DFT results

rhombohedral GeTe, +1.5% biaxial strain parallel to (0001), zero out-of-plane strain | PBEsol | mean nearest-neighbour distance 2.849 angstrom | minimum first-shell coordination distance d_min of Ge 2.849 angstrom | largest Ge–ligand distance in the first coordination shell 3.169 angstrom
monoclinic GeZr₂TiO₈ (space group C2/m), in the unit cell of HfZr₂TiO₈ | PBEsol | mean nearest-neighbour distance 2.002 angstrom | average distance from the Ge site to its 6 nearest neighbors 1.975 angstrom
ordered W₀.₅Mo₀.₅Se₂, freestanding sheet, +2.4% equibiaxial in-plane strain | PBEsol | mean nearest-neighbour distance 2.533 angstrom | thickness between the outermost atoms 3.282 angstrom | minimum first-shell coordination distance d_min of Mo 2.533 angstrom | largest Mo–ligand distance in the first coordination shell 2.539 angstrom
rhombohedral ZrNbCN (space group R3m), +3% axial strain along [112̄0] at fixed cross-section | PBEsol | mean nearest-neighbour distance 2.236 angstrom | minimum first-shell coordination distance d_min of Nb 2.210 angstrom | largest Nb–ligand distance in the first coordination shell 2.294 angstrom
monoclinic In₆PAs₄Sb (space group Pm), +2% biaxial strain parallel to (001), zero out-of-plane strain | r2SCAN | mean nearest-neighbour distance 2.660 angstrom | minimum first-shell coordination distance d_min of As 2.646 angstrom | largest As–ligand distance in the first coordination shell 2.739 angstrom
monoclinic indium gallium aluminum phosphide InGa₂Al₃P₆ (space group Cm), +1.6% axial strain along [001] at fixed cross-section | PBEsol | mean nearest-neighbour distance 2.383 angstrom | minimum first-shell coordination distance d_min of P 2.353 angstrom | largest P–ligand distance in the first coordination shell 2.542 angstrom
ordered In₀.₅Ga₀.₅S₀.₅Se₀.₅, freestanding sheet, uniaxial strain εxx = +1%, x ∥ shortest lattice vector | PBE | mean nearest-neighbour distance 2.529 angstrom | thickness between the outermost atoms 5.032 angstrom | minimum first-shell coordination distance d_min of Ga 2.434 angstrom | largest Ga–ligand distance in the first coordination shell 2.644 angstrom | resulting in-plane strain in the transverse direction -0.264 %
Bi, freestanding sheet | r2SCAN | mean nearest-neighbour distance 3.018 angstrom | thickness between the outermost atoms 1.713 angstrom | a 4.304 angstrom | average distance from the Bi site to its 3 nearest neighbors 3.018 angstrom